Simulation summary

r²SCAN run on Ti2Nb2Co [I4/mmm] finished: colour CIELAB (L*) = 82, colour CIELAB (a*) = 3, colour CIELAB (b*) = 3, colour CIELAB (C*) = 4
HSE run on Cu3Ti4O12 [Im-3] finished: calculated gap of one spin = 2.61 eV
r²SCAN run on LaFeP2 [P4/nmm] (remark: With all its spins parallel, the crystal lies 4.5 meV per spin above this order in r2SCAN, which is far less than in the model. So its spins don't follow the model, and none of these values can be relied on) finished: Curie Weiss temperature = -708 K
r²SCAN+U run on MnNb4O12 [P1] finished: magnetic moment = 0.00 μB/atom
r²SCAN+rVV10 run on NaSn2IBr4 [C2/m] finished: volume = 30.3 Å³/atom
r²SCAN run on Ca2IrGa2 [C2/m] finished: plasma frequency = 2.89 eV, rms Fermi velocity = 4.11 ×10⁵ m/s, resistivity times mean free path = 25.9 ×10⁻¹⁶ Ω m², lowest plasma frequency = 1.82 eV, highest plasma frequency = 3.82 eV, resistivity times mean free path along best axis = 15.8 ×10⁻¹⁶ Ω m²
r²SCAN+rVV10 run on C6H5NO2S3 [P21/c] finished: calculated least direct gap = 2.94 eV
r²SCAN+U run on Ca2FeAsO6 [P4mm] finished: magnetic moment = 0.00 μB/atom
r²SCAN+rVV10 run on CsCdPuSe3 [Cmcm] finished: nearest neighbours (Cd–Se) = 2.60 Å, nearest neighbours (Pu–Se) = 2.95 Å, nearest neighbours (Cs–Se) = 3.59 Å
r²SCAN run on SrEuCu2Sn4 [Amm2] finished: magnetic moment = 0.00 μB/atom
r²SCAN run on CaMgPd2Ga2 [P-3m1] finished: field gradient Vzz (Ca) = -1.13 ×10²¹ V/m², field gradient's asymmetry (Ca) = 0.00, quadrupole coupling size (Ca) = 1.11 MHz, highest NQR line (Ca) = 0.238 MHz, field gradient Vzz (Mg) = 1.02 ×10²¹ V/m², field gradient's asymmetry (Mg) = 0.00
r²SCAN run on MgHfO3 [Pnma] finished: elastic constant (C11) = 355 GPa, elastic constant (C12) = 102 GPa, elastic constant (C13) = 116 GPa, elastic constant (C22) = 327 GPa, elastic constant (C23) = 101 GPa, elastic constant (C33) = 306 GPa
r²SCAN run on ZnRhF6 [R-3] finished: electrons per atom (filled shells, Zn 3d) = 9.9, band centre from the valence band top (filled shells, Zn 3d) = -4.04 eV, electrons per atom (filled shells, Rh 4d) = 6.6, band centre from the valence band top (filled shells, Rh 4d) = -3.23 eV, electrons per atom (filled shells, F 2p) = 5.6, band centre from the valence band top (filled shells, F 2p) = -3.86 eV
r²SCAN run on Ca2Ni2Ga3 [C2/m] finished: nearest neighbours (Ni–Ga) = 2.40 Å, nearest neighbours (Ca–Ni) = 2.83 Å
r²SCAN run on LiTlRu2O8 [R-3] finished: calculated band gap with spin-orbit coupling = 0.00 eV
r²SCAN+rVV10 run on Na2Pb3NpSe6 [C2/m] finished: volume = 27.3 Å³/atom